First-principles data

LaCo2Sb2 (I4/mmm)
functional: DFT-r2SCAN
mean Bader charge (La): 1.52 e
mean Bader charge (Co): -0.23 e
mean Bader charge (Sb): -0.53 e

Mg2MnGa3 (Cmcm)
functional: DFT-r2SCAN
mean Bader charge (Mg): 1.55 e
mean Bader charge (Mn): -0.11 e
mean Bader charge (Ga): -0.99 e

Tm5Pt4 (Pnma)
functional: DFT-r2SCAN
mean Bader charge (Tm): 1.62 e
mean Bader charge (Pt): -2.02 e

TiCoPdSn (#119)
functional: DFT-r2SCAN
mean Bader charge (Ti): 1.38 e
mean Bader charge (Co): -0.40 e
mean Bader charge (Pd): -1.02 e
mean Bader charge (Sn): 0.04 e

Ca2TiIr3Ge4 (P-4m2)
functional: DFT-r2SCAN
mean Bader charge (Ca): 1.42 e
mean Bader charge (Ti): 1.36 e
mean Bader charge (Ir): -1.32 e
mean Bader charge (Ge): -0.06 e

(C6H12N10)Cl2 (#2)
functional: r²SCAN+rVV10
mean Bader charge (C): 0.94 e
mean Bader charge (H): 0.42 e
mean Bader charge (N): -0.92 e
mean Bader charge (Cl): -0.76 e

rhombohedral CrBr3
functional: r²SCAN+U+rVV10
mean Bader charge (Cr): 1.48 e
mean Bader charge (Br): -0.49 e

LiBe2PH2 (#11)
functional: DFT-r2SCAN
mean Bader charge (Li): 0.89 e
mean Bader charge (Be): 1.63 e
mean Bader charge (P): -2.39 e
mean Bader charge (H): -0.89 e

NiZnAl4 (#141)
functional: DFT-r2SCAN
mean Bader charge (Ni): -3.66 e
mean Bader charge (Zn): -2.41 e
mean Bader charge (Al): 1.52 e

Ru2VGe (Fm-3m)
functional: DFT-r2SCAN
mean Bader charge (Ru): -0.68 e
mean Bader charge (V): 1.18 e
mean Bader charge (Ge): 0.18 e

PbCd2O4 (#55)
functional: DFT-r2SCAN
mean Bader charge (Pb): 2.09 e
mean Bader charge (Cd): 1.30 e
mean Bader charge (O): -1.17 e

LaRuZn11 (#12)
functional: DFT-r2SCAN
mean Bader charge (La): 1.44 e
mean Bader charge (Ru): -0.77 e
mean Bader charge (Zn): -0.06 e

CoTiI6 (#12)
functional: r²SCAN+U+rVV10
mean Bader charge (Co): 0.90 e
mean Bader charge (Ti): 1.76 e
mean Bader charge (I): -0.44 e

K2SrVB5O12 (#4)
functional: DFT-r2SCAN
mean Bader charge (K): 0.88 e
mean Bader charge (Sr): 1.68 e
mean Bader charge (V): 2.23 e
mean Bader charge (B): 2.43 e
mean Bader charge (O): -1.49 e

KBeP (C2/m)
functional: DFT-r2SCAN
mean Bader charge (K): 0.79 e
mean Bader charge (Be): 1.60 e
mean Bader charge (P): -2.39 e

LaPdCuAu (#160)
functional: DFT-r2SCAN
mean Bader charge (La): 1.64 e
mean Bader charge (Pd): -0.74 e
mean Bader charge (Cu): 0.04 e
mean Bader charge (Au): -0.93 e

Ce3PuO8 (#166)
functional: r²SCAN+U
mean Bader charge (Ce): 2.42 e
mean Bader charge (Pu): 2.52 e
mean Bader charge (O): -1.22 e

Na2Tl2PdO6 (#12)
functional: DFT-r2SCAN
mean Bader charge (Na): 0.88 e
mean Bader charge (Tl): 1.51 e
mean Bader charge (Pd): 1.48 e
mean Bader charge (O): -1.04 e

BaInAsO (#26)
functional: r²SCAN+rVV10
mean Bader charge (Ba): 1.46 e
mean Bader charge (In): 1.14 e
mean Bader charge (As): -1.25 e
mean Bader charge (O): -1.35 e

Sc3RuIr2 (P-3m1)
functional: DFT-r2SCAN
mean Bader charge (Sc): 1.58 e
mean Bader charge (Ru): -1.18 e
mean Bader charge (Ir): -1.78 e

Zr9O2N4 (#165)
functional: DFT-r2SCAN
mean Bader charge (Zr): 1.18 e
mean Bader charge (O): -1.49 e
mean Bader charge (N): -1.92 e

MgRu2Al3 (#123)
functional: DFT-r2SCAN
mean Bader charge (Mg): 1.52 e
mean Bader charge (Ru): -2.72 e
mean Bader charge (Al): 1.30 e

C5H12CuN2O4 (#2)
functional: r²SCAN+rVV10
mean Bader charge (N): -0.10 e
mean Bader charge (H): 0.04 e
mean Bader charge (Cu): 1.15 e
mean Bader charge (C): 0.28 e
mean Bader charge (O): -0.70 e

YPd2Al (#166)
functional: DFT-r2SCAN
mean Bader charge (Y): 1.75 e
mean Bader charge (Pd): -1.61 e
mean Bader charge (Al): 1.46 e

FeCoNiIr (#47)
functional: DFT-r2SCAN
mean Bader charge (Fe): 0.63 e
mean Bader charge (Co): 0.26 e
mean Bader charge (Ni): -0.03 e
mean Bader charge (Ir): -0.86 e

Ba3YAl8 (#160)
functional: DFT-r2SCAN
mean Bader charge (Ba): 0.93 e
mean Bader charge (Y): 1.46 e
mean Bader charge (Al): -0.53 e

C14H18N2Ni2O14 (#2)
functional: r²SCAN+U+rVV10
mean Bader charge (N): -1.31 e
mean Bader charge (H): 0.46 e
mean Bader charge (Ni): 1.36 e
mean Bader charge (C): 0.65 e
mean Bader charge (O): -1.26 e

WFePt4 (#123)
functional: DFT-r2SCAN
mean Bader charge (W): 1.04 e
mean Bader charge (Fe): 0.87 e
mean Bader charge (Pt): -0.48 e

Ag2Au7Ge2 (#71)
functional: DFT-r2SCAN
mean Bader charge (Ag): 0.27 e
mean Bader charge (Au): -0.23 e
mean Bader charge (Ge): 0.54 e

GdY3O6 (#5)
functional: DFT-r2SCAN
mean Bader charge (Gd): 2.12 e
mean Bader charge (Y): 2.21 e
mean Bader charge (O): -1.46 e

Mg2Ni5ZnB2 (#127)
functional: DFT-r2SCAN
mean Bader charge (Mg): 1.62 e
mean Bader charge (Ni): -0.47 e
mean Bader charge (Zn): 0.01 e
mean Bader charge (B): -0.45 e

Na2YIrO6 (#14)
functional: DFT-r2SCAN
mean Bader charge (Na): 0.89 e
mean Bader charge (Y): 2.24 e
mean Bader charge (Ir): 2.50 e
mean Bader charge (O): -1.08 e